First-principles data

At the LAK on r2SCAN geometries level, an O atom (bonded to 1 In, 1 Ga and 1 Zn; 2.67 Å from the defect) at an O vacancy holding one H (charge +1; as H on metal; the missing O was bonded to 1 In, 2 Ga and 1 Zn; nearest metals Ga at 1.7 Å, In at 2.5 Å, Ga at 2.6 Å, Zn at 2.7 Å and Ga at 3.4 Å) in amorphous InGaZnO4 of low density (5.53 g/cm³) (remark: such values missed their lab check; a learned potential made the glass) shows a ¹⁷O QCC (C_Q) of 4.73 MHz.